Relaxed structures from a DFT study of Cu substituting for Mo at the coincidence interface of tetragonal MoSi2(110) with Si-terminated 3C-SiC(111)

They can include metastable forms and reference structures, such as a clean host or a free molecule. Learned potentials proposed many of the starting structures, and made any amorphous part.

A periodic cell (C36CuMo23Si84), relaxed in r2SCAN with the first 30 atoms held:
144
Lattice="9.0347 0 0 4.4959 7.8367 0 -0.4958 0.0552 24.0466" pbc="T T T"
Si 1.462 2.623 20.817
Si 4.448 2.596 20.824
Si 2.939 5.212 20.77
Si 4.48 7.847 20.835
Si 7.48 7.832 20.814
Si 10.461 7.825 20.773
Si 7.458 2.603 20.939
Si 5.952 5.205 20.933
Si 8.965 5.215 20.911
C 11.989 6.964 21.324
C 2.941 1.724 21.387
C 5.919 1.68 21.503
C 4.384 4.33 21.497
C 7.455 4.339 21.492
C 10.521 4.354 21.494
C 8.992 6.992 21.493
C 9.02 1.738 21.565
C 5.98 6.989 21.563
Si 11.907 6.914 23.203
Si 2.877 1.684 23.277
Si 9.576 2.962 23.502
Mo 2.838 4.301 23.549
Si 7.32 6.858 23.499
Mo 5.127 0.347 23.55
Mo 0.604 0.367 23.583
Si 7.329 1.659 23.645
Si 5.136 2.99 23.623
Si 5.071 5.556 23.643
Mo 7.377 4.29 23.733
Si 9.638 5.598 23.667
Si 2.211 0.941 1.702
Si 2.24 3.561 1.73
Si 4.488 7.492 1.707
Si 8.992 7.498 1.729
Si 6.728 0.919 1.765
Mo 4.475 2.253 1.779
Mo 9.002 2.258 1.807
Si 6.743 3.567 1.825
Si 4.44 4.87 1.767
Si 8.992 4.869 1.822
Mo 6.73 6.177 1.809
Mo 11.253 6.177 1.808
Mo 1.105 0.286 4.042
Mo 5.619 0.29 4.037
Si 3.367 1.597 4.008
Si 7.892 1.6 4.017
Si 5.594 2.89 4.019
Si 10.123 2.894 4.02
Mo 3.353 4.202 4.043
Si 5.616 5.52 4.028
Si 10.145 5.523 4.024
Si 7.85 6.813 4.026
Si 12.373 6.812 4.029
Mo 7.87 4.209 4.065
Si 2.221 0.922 6.277
Si 6.741 0.922 6.264
Mo 4.494 2.236 6.279
Mo 9.009 2.242 6.292
Si 2.244 3.555 6.283
Si 6.757 3.552 6.299
Si 4.47 4.841 6.304
Si 8.995 4.845 6.316
Mo 6.737 6.152 6.313
Mo 11.258 6.154 6.289
Si 4.484 7.464 6.292
Si 9.004 7.461 6.278
Mo 5.65 0.267 8.509
Si 3.363 1.586 8.496
Si 7.883 1.572 8.481
Si 5.633 2.891 8.549
Si 10.144 2.883 8.521
Si 7.867 6.793 8.546
Mo 1.099 0.282 8.561
Mo 3.331 4.172 8.55
Mo 7.893 4.177 8.611
Si 5.631 5.506 8.587
Si 10.153 5.483 8.607
Si 12.388 6.793 8.591
Cu 9.008 2.216 10.509
Mo 4.498 2.223 10.624
Si 2.385 0.83 10.73
Si 6.691 0.877 10.746
Si 9.041 7.466 10.743
Si 4.51 4.832 10.758
Mo 11.282 6.116 10.756
Mo 6.724 6.167 10.794
Si 8.988 4.958 10.945
Si 6.784 3.439 11.008
Si 2.267 3.473 10.985
Si 4.479 7.479 10.961
Si 4.449 2.587 13.138
Si 2.909 5.273 13.205
Si 6.004 5.285 13.237
Si 7.384 7.792 13.234
Si 10.49 7.813 13.236
Si 1.46 2.669 13.273
Si 7.429 2.716 13.275
Si 8.951 5.188 13.311
Si 4.441 7.858 13.307
C 8.959 1.8 13.844
C 4.454 4.365 13.807
C 8.948 6.97 13.842
C 2.939 1.725 13.852
C 5.967 1.738 13.867
C 10.477 4.38 13.948
C 7.452 4.398 14.005
C 5.916 6.989 13.987
C 11.979 6.991 13.95
Si 2.946 1.741 15.749
Si 4.456 4.364 15.739
Si 5.97 1.749 15.771
Si 8.971 1.771 15.783
Si 7.457 4.372 15.846
Si 10.471 4.361 15.812
Si 5.941 6.977 15.837
Si 8.952 6.973 15.777
Si 11.976 6.979 15.818
C 1.444 0.894 16.422
C 4.454 0.879 16.392
C 7.477 0.889 16.429
C 2.955 3.48 16.392
C 5.95 3.488 16.436
C 4.442 6.09 16.439
C 10.457 6.105 16.421
C 8.965 3.495 16.463
C 7.456 6.11 16.466
Si 1.453 0.882 18.303
Si 4.458 0.871 18.284
Si 7.48 0.879 18.316
Si 2.952 3.479 18.283
Si 5.958 3.484 18.341
Si 4.448 6.092 18.319
Si 10.457 6.093 18.302
Si 8.957 3.486 18.351
Si 7.456 6.088 18.352
C 1.439 2.62 18.941
C 4.452 2.607 18.939
C 2.935 5.217 18.901
C 4.459 7.845 18.945
C 7.452 7.833 18.938
C 10.46 7.838 18.901
C 7.46 2.596 19.007
C 5.938 5.227 19.004
C 8.97 5.228 18.997

A periodic cell (C36CuMo23Si84), relaxed in r2SCAN with the first 30 atoms held:
144
Lattice="9.0347 0 0 4.4959 7.8367 0 -0.4958 0.0552 24.0466" pbc="T T T"
Si 1.462 2.623 20.817
Si 4.448 2.596 20.824
Si 2.939 5.212 20.77
Si 4.48 7.847 20.835
Si 7.48 7.832 20.814
Si 10.461 7.825 20.773
Si 7.458 2.603 20.939
Si 5.952 5.205 20.933
Si 8.965 5.215 20.911
C 11.989 6.964 21.324
C 2.941 1.724 21.387
C 5.919 1.68 21.503
C 4.384 4.33 21.497
C 7.455 4.339 21.492
C 10.521 4.354 21.494
C 8.992 6.992 21.493
C 9.02 1.738 21.565
C 5.98 6.989 21.563
Si 11.907 6.914 23.203
Si 2.877 1.684 23.277
Si 9.576 2.962 23.502
Mo 2.838 4.301 23.549
Si 7.32 6.858 23.499
Mo 5.127 0.347 23.55
Mo 0.604 0.367 23.583
Si 7.329 1.659 23.645
Si 5.136 2.99 23.623
Si 5.071 5.556 23.643
Mo 7.377 4.29 23.733
Si 9.638 5.598 23.667
Si 2.201 0.965 1.7
Si 2.23 3.585 1.731
Si 4.479 7.517 1.705
Si 8.983 7.524 1.73
Si 6.717 0.945 1.767
Mo 4.466 2.278 1.782
Mo 8.992 2.281 1.813
Si 6.733 3.591 1.824
Si 4.429 4.894 1.766
Si 8.981 4.893 1.819
Mo 6.721 6.2 1.811
Mo 11.243 6.203 1.808
Mo 1.086 0.334 4.049
Mo 5.601 0.339 4.041
Si 3.348 1.645 4.011
Si 7.872 1.647 4.025
Si 5.574 2.935 4.024
Si 10.104 2.938 4.027
Mo 3.336 4.247 4.042
Si 5.6 5.568 4.021
Si 10.129 5.573 4.015
Si 7.832 6.863 4.023
Si 12.354 6.861 4.021
Mo 7.852 4.254 4.07
Si 2.186 0.989 6.283
Si 6.721 0.999 6.28
Mo 4.464 2.303 6.302
Mo 8.985 2.304 6.314
Si 2.209 3.616 6.284
Si 6.74 3.623 6.305
Si 4.448 4.913 6.28
Si 8.965 4.91 6.295
Mo 6.71 6.227 6.309
Mo 11.229 6.227 6.284
Si 4.462 7.54 6.289
Si 8.976 7.537 6.279
Mo 5.603 0.353 8.525
Si 3.311 1.661 8.516
Si 5.603 2.976 8.532
Mo 3.317 4.289 8.523
Si 10.119 5.596 8.517
Si 7.828 6.878 8.547
Si 12.332 6.88 8.519
Mo 1.026 0.336 8.614
Si 7.851 1.671 8.597
Si 10.086 2.969 8.594
Mo 7.886 4.303 8.601
Si 5.59 5.588 8.571
Mo 4.463 2.339 10.623
Cu 11.284 6.113 10.632
Si 8.896 7.618 10.716
Si 2.197 1.013 10.82
Mo 9.012 2.363 10.841
Si 2.256 3.567 10.796
Si 6.713 3.601 10.837
Si 4.481 4.887 10.765
Mo 6.707 6.229 10.797
Si 6.65 0.949 10.878
Si 8.992 4.981 10.955
Si 4.454 7.548 10.96
Si 4.467 2.559 13.149
Si 1.383 2.54 13.224
Si 2.956 5.163 13.24
Si 6.038 5.226 13.231
Si 7.401 7.726 13.21
Si 10.497 7.855 13.229
Si 7.54 2.598 13.271
Si 8.997 5.166 13.293
Si 4.454 7.781 13.333
C 2.939 1.676 13.811
C 4.497 4.316 13.837
C 8.98 6.941 13.833
C 5.993 1.742 13.89
C 10.497 4.285 13.899
C 11.959 6.912 13.874
C 8.976 1.672 13.993
C 7.5 4.325 13.954
C 5.94 6.924 13.992
Si 2.951 1.699 15.729
Si 5.983 1.727 15.78
Si 8.984 1.705 15.85
Si 4.477 4.325 15.758
Si 7.48 4.324 15.82
Si 10.486 4.307 15.787
Si 5.957 6.937 15.842
Si 8.968 6.94 15.763
Si 11.974 6.931 15.794
C 1.47 0.846 16.447
C 4.464 0.847 16.38
C 7.472 0.835 16.441
C 2.968 3.439 16.382
C 5.973 3.461 16.446
C 4.447 6.06 16.431
C 7.475 6.066 16.448
C 10.465 6.056 16.399
C 8.98 3.454 16.462
Si 7.479 0.847 18.324
Si 1.467 0.856 18.315
Si 4.464 0.851 18.278
Si 2.958 3.455 18.279
Si 5.97 3.466 18.345
Si 4.452 6.074 18.317
Si 7.466 6.063 18.344
Si 10.463 6.068 18.293
Si 8.966 3.465 18.352
C 1.447 2.599 18.941
C 4.46 2.589 18.934
C 2.94 5.196 18.895
C 4.465 7.825 18.947
C 7.464 7.808 18.939
C 10.459 7.812 18.899
C 7.468 2.574 19.005
C 5.944 5.212 19
C 8.977 5.207 18.993

A periodic cell (C36CuMo23Si84), relaxed in r2SCAN with the first 30 atoms held:
144
Lattice="9.0347 0 0 4.4959 7.8367 0 -0.4958 0.0552 24.0466" pbc="T T T"
Si 1.462 2.623 20.817
Si 4.448 2.596 20.824
Si 2.939 5.212 20.77
Si 4.48 7.847 20.835
Si 7.48 7.832 20.814
Si 10.461 7.825 20.773
Si 7.458 2.603 20.939
Si 5.952 5.205 20.933
Si 8.965 5.215 20.911
C 11.989 6.964 21.324
C 2.941 1.724 21.387
C 5.919 1.68 21.503
C 4.384 4.33 21.497
C 7.455 4.339 21.492
C 10.521 4.354 21.494
C 8.992 6.992 21.493
C 9.02 1.738 21.565
C 5.98 6.989 21.563
Si 11.907 6.914 23.203
Si 2.877 1.684 23.277
Si 9.576 2.962 23.502
Mo 2.838 4.301 23.549
Si 7.32 6.858 23.499
Mo 5.127 0.347 23.55
Mo 0.604 0.367 23.583
Si 7.329 1.659 23.645
Si 5.136 2.99 23.623
Si 5.071 5.556 23.643
Mo 7.377 4.29 23.733
Si 9.638 5.598 23.667
Si 2.208 0.946 1.702
Si 2.237 3.566 1.732
Si 4.487 7.499 1.708
Si 8.992 7.505 1.731
Si 6.727 0.925 1.768
Mo 4.474 2.259 1.785
Mo 9 2.262 1.815
Si 6.743 3.572 1.825
Si 4.437 4.874 1.767
Si 8.99 4.873 1.822
Mo 6.729 6.182 1.813
Mo 11.252 6.183 1.813
Mo 5.617 0.301 4.046
Si 3.363 1.609 4.012
Si 7.89 1.61 4.029
Si 5.59 2.897 4.023
Si 10.121 2.902 4.031
Mo 3.349 4.213 4.048
Si 5.616 5.534 4.019
Si 10.145 5.535 4.025
Si 7.848 6.825 4.021
Si 12.37 6.826 4.034
Mo 1.101 0.3 4.055
Mo 7.869 4.216 4.076
Si 2.217 0.94 6.29
Si 6.743 0.941 6.285
Mo 4.485 2.247 6.292
Mo 9.01 2.25 6.336
Si 2.233 3.566 6.299
Si 6.756 3.566 6.295
Si 4.461 4.857 6.278
Si 8.992 4.861 6.309
Mo 6.731 6.177 6.313
Mo 11.254 6.175 6.298
Si 4.486 7.487 6.303
Si 9.004 7.483 6.278
Mo 5.632 0.286 8.531
Si 3.347 1.594 8.543
Si 5.612 2.905 8.519
Mo 3.359 4.21 8.529
Si 5.605 5.51 8.506
Si 7.862 6.817 8.518
Si 7.895 1.613 8.574
Si 10.114 2.894 8.615
Mo 7.864 4.235 8.598
Si 10.143 5.518 8.591
Si 12.386 6.807 8.58
Mo 1.119 0.262 8.65
Mo 4.496 2.266 10.639
Cu 6.684 6.026 10.648
Mo 11.287 6.145 10.741
Si 6.74 0.939 10.774
Si 6.715 3.448 10.81
Si 2.233 3.517 10.818
Si 4.415 4.802 10.765
Si 9.108 7.541 10.759
Mo 8.983 2.307 10.853
Si 9.01 4.919 10.921
Si 4.426 7.532 10.935
Si 2.294 0.862 10.979
Si 2.86 0.078 13.235
Si 4.453 2.587 13.155
Si 7.521 2.601 13.249
Si 2.887 5.253 13.195
Si 10.486 7.798 13.2
Si 1.391 2.621 13.266
Si 5.996 5.231 13.273
Si 8.935 5.201 13.26
Si 4.452 7.808 13.306
C 5.985 1.724 13.842
C 4.443 4.363 13.807
C 8.91 6.989 13.785
C 2.934 1.789 13.906
C 7.463 4.331 13.934
C 10.45 4.361 13.913
C 5.954 6.954 13.937
C 11.97 6.967 13.936
C 8.981 1.706 13.972
Si 4.452 4.359 15.749
Si 8.94 6.973 15.744
Si 5.978 1.735 15.759
Si 8.978 1.732 15.841
Si 2.946 1.758 15.77
Si 7.46 4.343 15.812
Si 10.462 4.351 15.79
Si 5.955 6.961 15.819
Si 11.972 6.969 15.811
C 1.463 0.869 16.437
C 4.455 0.874 16.379
C 7.468 0.869 16.447
C 2.947 3.491 16.403
C 5.951 3.477 16.42
C 4.447 6.089 16.426
C 7.461 6.085 16.435
C 10.445 6.099 16.395
C 8.963 3.48 16.456
Si 1.46 0.869 18.312
Si 4.46 0.866 18.278
Si 7.474 0.868 18.326
Si 2.948 3.483 18.288
Si 5.959 3.477 18.335
Si 8.956 3.481 18.349
Si 4.449 6.091 18.315
Si 7.458 6.076 18.338
Si 10.452 6.09 18.29
C 1.439 2.613 18.937
C 4.451 2.603 18.931
C 2.933 5.22 18.896
C 4.459 7.84 18.946
C 7.458 7.821 18.934
C 10.455 7.83 18.901
C 7.459 2.59 19.004
C 5.939 5.221 18.994
C 8.97 5.222 18.989

A periodic cell (C36CuMo23Si84), relaxed in r2SCAN with the first 30 atoms held:
144
Lattice="9.0347 0 0 4.4959 7.8367 0 -0.4958 0.0552 24.0466" pbc="T T T"
Si 1.462 2.623 20.817
Si 4.448 2.596 20.824
Si 2.939 5.212 20.77
Si 4.48 7.847 20.835
Si 7.48 7.832 20.814
Si 10.461 7.825 20.773
Si 7.458 2.603 20.939
Si 5.952 5.205 20.933
Si 8.965 5.215 20.911
C 11.989 6.964 21.324
C 2.941 1.724 21.387
C 5.919 1.68 21.503
C 4.384 4.33 21.497
C 7.455 4.339 21.492
C 10.521 4.354 21.494
C 8.992 6.992 21.493
C 9.02 1.738 21.565
C 5.98 6.989 21.563
Si 11.907 6.914 23.203
Si 2.877 1.684 23.277
Si 9.576 2.962 23.502
Mo 2.838 4.301 23.549
Si 7.32 6.858 23.499
Mo 5.127 0.347 23.55
Mo 0.604 0.367 23.583
Si 7.329 1.659 23.645
Si 5.136 2.99 23.623
Si 5.071 5.556 23.643
Mo 7.377 4.29 23.733
Si 9.638 5.598 23.667
Si 2.212 0.905 1.703
Si 2.241 3.524 1.729
Si 4.489 7.458 1.705
Si 8.997 7.463 1.73
Si 6.731 0.881 1.766
Mo 4.478 2.216 1.784
Mo 9.002 2.221 1.816
Si 6.747 3.529 1.82
Si 4.44 4.832 1.766
Si 8.994 4.831 1.823
Mo 6.73 6.142 1.816
Mo 11.255 6.138 1.817
Mo 5.626 0.219 4.046
Si 3.371 1.529 4.006
Si 7.898 1.529 4.025
Si 5.596 2.815 4.022
Si 10.126 2.82 4.031
Mo 3.352 4.133 4.05
Si 5.619 5.45 4.014
Si 10.152 5.453 4.022
Si 7.857 6.745 4.023
Si 12.378 6.744 4.035
Mo 1.109 0.217 4.057
Mo 7.872 4.136 4.075
Si 2.226 0.825 6.29
Si 6.759 0.822 6.283
Mo 4.499 2.125 6.295
Mo 9.019 2.131 6.32
Si 2.241 3.441 6.291
Si 6.767 3.441 6.302
Si 4.473 4.735 6.278
Si 8.997 4.731 6.302
Mo 6.74 6.052 6.305
Mo 11.263 6.056 6.322
Si 4.502 7.371 6.302
Si 9.017 7.363 6.27
Mo 5.641 0.148 8.546
Si 3.389 1.445 8.533
Si 5.621 2.734 8.515
Mo 3.367 4.02 8.538
Si 5.63 5.364 8.523
Si 7.863 6.654 8.485
Mo 1.14 0.157 8.624
Si 7.905 1.447 8.6
Si 10.122 2.726 8.621
Mo 7.864 4.018 8.593
Si 10.142 5.332 8.565
Si 12.406 6.666 8.568
Si 9.008 7.098 10.587
Cu 4.456 2.253 10.711
Si 4.486 4.787 10.669
Mo 6.705 5.934 10.693
Mo 11.302 5.947 10.694
Si 2.199 3.422 10.831
Si 2.327 0.704 10.927
Si 6.707 0.693 10.863
Mo 9.042 2.091 10.91
Si 6.783 3.388 10.869
Si 4.494 7.296 10.926
Si 8.999 4.702 11.019
Si 2.894 0.133 13.244
Si 6.014 0.127 13.198
Si 4.451 2.723 13.201
Si 2.898 5.361 13.181
Si 6.034 5.38 13.19
Si -0.036 0.106 13.298
Si 1.427 2.733 13.278
Si 7.488 2.751 13.285
Si 8.972 5.269 13.293
C 4.466 4.488 13.783
C 8.956 7.079 13.767
C 2.955 1.865 13.882
C 5.964 1.862 13.866
C 10.489 4.449 13.948
C 11.975 7.089 13.91
C 8.976 1.845 13.952
C 7.467 4.457 13.969
C 5.953 7.085 13.955
Si 4.463 4.44 15.738
Si 8.958 7.041 15.741
Si 2.957 1.827 15.773
Si 5.97 1.829 15.779
Si 8.98 1.826 15.84
Si 7.466 4.426 15.824
Si 10.48 4.42 15.807
Si 5.957 7.049 15.816
Si 11.976 7.051 15.791
C 4.461 0.939 16.382
C 7.47 0.949 16.434
C 1.464 0.953 16.434
C 2.966 3.555 16.405
C 5.955 3.559 16.436
C 4.449 6.167 16.415
C 7.467 6.167 16.435
C 10.46 6.169 16.396
C 8.971 3.558 16.471
Si 1.461 0.917 18.312
Si 4.463 0.906 18.282
Si 7.476 0.914 18.322
Si 2.957 3.521 18.29
Si 5.962 3.524 18.342
Si 4.451 6.134 18.309
Si 7.461 6.123 18.337
Si 10.46 6.132 18.29
Si 8.96 3.525 18.356
C 4.457 2.639 18.936
C 1.443 2.653 18.941
C 2.938 5.256 18.894
C 4.461 7.879 18.941
C 7.459 7.862 18.933
C 10.46 7.868 18.9
C 7.463 2.629 19.005
C 5.941 5.264 18.995
C 8.974 5.263 18.99

A periodic cell (C36CuMo23Si84), relaxed in r2SCAN with the first 30 atoms held:
144
Lattice="9.0347 0 0 4.4959 7.8367 0 -0.4958 0.0552 24.0466" pbc="T T T"
Si 1.462 2.623 20.817
Si 4.448 2.596 20.824
Si 2.939 5.212 20.77
Si 4.48 7.847 20.835
Si 7.48 7.832 20.814
Si 10.461 7.825 20.773
Si 7.458 2.603 20.939
Si 5.952 5.205 20.933
Si 8.965 5.215 20.911
C 11.989 6.964 21.324
C 2.941 1.724 21.387
C 5.919 1.68 21.503
C 4.384 4.33 21.497
C 7.455 4.339 21.492
C 10.521 4.354 21.494
C 8.992 6.992 21.493
C 9.02 1.738 21.565
C 5.98 6.989 21.563
Si 11.907 6.914 23.203
Si 2.877 1.684 23.277
Si 9.576 2.962 23.502
Mo 2.838 4.301 23.549
Si 7.32 6.858 23.499
Mo 5.127 0.347 23.55
Mo 0.604 0.367 23.583
Si 7.329 1.659 23.645
Si 5.136 2.99 23.623
Si 5.071 5.556 23.643
Mo 7.377 4.29 23.733
Si 9.638 5.598 23.667
Si 2.206 0.954 1.695
Si 2.235 3.575 1.731
Si 4.484 7.506 1.7
Si 8.99 7.511 1.73
Si 6.725 0.934 1.767
Mo 4.473 2.267 1.782
Mo 8.997 2.271 1.81
Si 6.741 3.58 1.827
Si 4.436 4.882 1.766
Si 8.987 4.881 1.824
Mo 6.728 6.188 1.808
Mo 11.249 6.191 1.81
Mo 1.098 0.312 4.029
Mo 5.615 0.316 4.042
Si 3.365 1.626 3.996
Si 7.881 1.626 4.024
Si 5.588 2.914 4.026
Si 10.117 2.921 4.024
Mo 3.344 4.228 4.045
Si 5.61 5.542 4.019
Si 10.139 5.55 4.03
Si 7.849 6.838 4.018
Si 12.361 6.836 4.018
Mo 7.865 4.231 4.081
Si 2.216 0.962 6.209
Si 4.473 7.502 6.229
Si 6.746 0.968 6.295
Mo 4.471 2.266 6.287
Mo 9.002 2.272 6.312
Si 2.215 3.583 6.298
Si 6.752 3.585 6.314
Si 4.464 4.883 6.293
Si 8.987 4.878 6.325
Mo 6.729 6.194 6.304
Mo 11.255 6.201 6.302
Si 8.991 7.499 6.28
Cu 1.133 0.275 8.323
Mo 5.61 0.319 8.521
Si 3.368 1.641 8.489
Si 5.614 2.934 8.548
Mo 3.325 4.234 8.527
Si 7.916 1.63 8.618
Si 10.09 2.908 8.646
Mo 7.875 4.234 8.617
Si 5.62 5.545 8.568
Si 10.136 5.548 8.618
Si 7.862 6.813 8.565
Si 12.347 6.835 8.575
Si 2.168 0.928 10.65
Mo 4.447 2.298 10.614
Si 6.691 0.968 10.772
Si 4.466 4.924 10.756
Mo 6.694 6.22 10.792
Mo 11.268 6.221 10.759
Si 8.952 7.566 10.787
Si 2.248 3.573 10.895
Si 6.67 3.585 10.882
Mo 8.962 2.266 10.985
Si 8.988 4.958 10.965
Si 4.476 7.497 11.03
Si 4.45 2.57 13.12
Si 2.912 5.25 13.208
Si 6.005 5.258 13.227
Si 7.401 7.736 13.208
Si 10.495 7.774 13.217
Si 1.429 2.627 13.266
Si 7.481 2.655 13.284
Si 8.964 5.168 13.305
Si 4.445 7.821 13.359
C 2.934 1.689 13.807
C 5.977 1.715 13.835
C 4.457 4.341 13.802
C 8.971 1.751 13.931
C 10.487 4.342 13.939
C 8.959 6.938 13.861
C 7.458 4.356 13.976
C 5.933 6.955 13.998
C 11.976 6.958 13.968
Si 2.946 1.716 15.727
Si 4.459 4.345 15.735
Si 5.974 1.729 15.756
Si 8.976 1.747 15.832
Si 7.46 4.346 15.831
Si 10.477 4.339 15.806
Si 8.957 6.949 15.775
Si 5.948 6.954 15.845
Si 11.974 6.955 15.831
C 1.455 0.871 16.432
C 4.456 0.861 16.378
C 7.472 0.868 16.439
C 2.959 3.455 16.382
C 5.953 3.467 16.427
C 4.446 6.07 16.443
C 10.457 6.08 16.426
C 8.968 3.48 16.467
C 7.462 6.083 16.463
Si 1.458 0.87 18.31
Si 4.46 0.862 18.276
Si 7.477 0.866 18.324
Si 2.954 3.466 18.278
Si 5.96 3.472 18.336
Si 4.45 6.079 18.321
Si 10.458 6.08 18.304
Si 8.959 3.478 18.355
Si 7.458 6.073 18.35
C 1.441 2.61 18.941
C 4.454 2.596 18.935
C 2.936 5.204 18.9
C 4.46 7.834 18.945
C 7.457 7.82 18.936
C 10.458 7.826 18.901
C 7.462 2.587 19.007
C 5.94 5.216 19.003
C 8.972 5.218 18.999

A periodic cell (C36CuMo23Si84), relaxed in r2SCAN with the first 30 atoms held:
144
Lattice="9.0347 0 0 4.4959 7.8367 0 -0.4958 0.0552 24.0466" pbc="T T T"
Si 1.462 2.623 20.817
Si 4.448 2.596 20.824
Si 2.939 5.212 20.77
Si 4.48 7.847 20.835
Si 7.48 7.832 20.814
Si 10.461 7.825 20.773
Si 7.458 2.603 20.939
Si 5.952 5.205 20.933
Si 8.965 5.215 20.911
C 11.989 6.964 21.324
C 2.941 1.724 21.387
C 5.919 1.68 21.503
C 4.384 4.33 21.497
C 7.455 4.339 21.492
C 10.521 4.354 21.494
C 8.992 6.992 21.493
C 9.02 1.738 21.565
C 5.98 6.989 21.563
Si 11.907 6.914 23.203
Si 2.877 1.684 23.277
Si 9.576 2.962 23.502
Mo 2.838 4.301 23.549
Si 7.32 6.858 23.499
Mo 5.127 0.347 23.55
Mo 0.604 0.367 23.583
Si 7.329 1.659 23.645
Si 5.136 2.99 23.623
Si 5.071 5.556 23.643
Mo 7.377 4.29 23.733
Si 9.638 5.598 23.667
Si 2.201 0.962 1.703
Si 2.23 3.581 1.731
Si 4.48 7.514 1.709
Si 8.983 7.521 1.729
Si 6.72 0.941 1.766
Mo 4.466 2.274 1.779
Mo 8.994 2.276 1.806
Si 6.735 3.588 1.82
Si 4.43 4.893 1.765
Si 8.982 4.889 1.817
Mo 6.721 6.2 1.804
Mo 11.245 6.201 1.807
Mo 5.604 0.329 4.037
Si 3.349 1.638 4.012
Si 7.873 1.637 4.022
Si 5.574 2.928 4.01
Si 10.11 2.932 4.022
Mo 3.334 4.242 4.038
Si 5.596 5.562 4.016
Si 10.131 5.565 4.016
Si 7.836 6.859 4.016
Si 12.354 6.853 4.034
Mo 1.086 0.329 4.052
Mo 7.854 4.247 4.051
Si 6.732 3.611 6.25
Si 2.197 0.986 6.286
Si 6.731 0.99 6.284
Mo 4.477 2.299 6.277
Mo 8.985 2.296 6.301
Si 2.201 3.604 6.294
Si 4.453 4.905 6.282
Si 8.969 4.904 6.264
Mo 6.712 6.217 6.285
Mo 11.222 6.21 6.295
Si 4.458 7.525 6.297
Si 8.975 7.518 6.279
Cu 7.825 4.303 8.417
Mo 5.612 0.342 8.513
Si 3.331 1.653 8.516
Si 5.584 2.949 8.506
Mo 3.33 4.259 8.516
Mo 1.074 0.338 8.57
Si 7.89 1.664 8.592
Si 10.074 2.946 8.634
Si 5.601 5.59 8.555
Si 10.15 5.577 8.597
Si 7.828 6.879 8.554
Si 12.357 6.866 8.595
Mo 4.502 2.328 10.611
Si 2.262 0.972 10.793
Si 6.706 0.998 10.777
Si 4.489 4.903 10.762
Mo 6.737 6.208 10.768
Mo 11.24 6.196 10.756
Si 8.993 7.529 10.759
Mo 9.017 2.296 10.901
Si 2.253 3.589 10.87
Si 6.748 3.598 10.872
Si 4.471 7.481 10.941
Si 8.981 4.925 11.044
Si 4.473 2.562 13.128
Si 2.918 5.217 13.211
Si 6.023 5.229 13.233
Si 7.413 7.744 13.216
Si 10.494 7.763 13.218
Si 1.419 2.594 13.259
Si 7.517 2.607 13.281
Si 8.984 5.158 13.335
Si 4.46 7.811 13.333
C 2.952 1.69 13.819
C 5.992 1.697 13.845
C 4.471 4.329 13.81
C 8.962 6.933 13.872
C 11.989 6.941 13.938
C 8.988 1.71 13.971
C 7.472 4.323 13.974
C 10.499 4.313 13.953
C 5.945 6.939 13.975
Si 2.958 1.71 15.734
Si 4.468 4.332 15.741
Si 5.984 1.715 15.761
Si 8.987 1.725 15.845
Si 7.469 4.326 15.831
Si 10.487 4.321 15.812
Si 5.958 6.943 15.836
Si 8.963 6.942 15.78
Si 11.985 6.944 15.819
C 1.47 0.855 16.439
C 4.465 0.851 16.387
C 7.479 0.851 16.447
C 2.969 3.446 16.394
C 5.961 3.454 16.432
C 4.455 6.062 16.437
C 10.467 6.07 16.421
C 8.976 3.465 16.474
C 7.468 6.068 16.457
Si 1.466 0.861 18.312
Si 4.465 0.855 18.28
Si 7.481 0.856 18.326
Si 2.96 3.459 18.283
Si 5.965 3.464 18.339
Si 4.455 6.074 18.319
Si 7.463 6.065 18.348
Si 10.464 6.074 18.302
Si 8.964 3.47 18.357
C 1.446 2.603 18.943
C 4.459 2.59 18.939
C 2.942 5.2 18.901
C 4.466 7.828 18.947
C 7.463 7.812 18.94
C 10.461 7.819 18.904
C 7.466 2.579 19.01
C 5.944 5.21 19.002
C 8.977 5.212 18.999
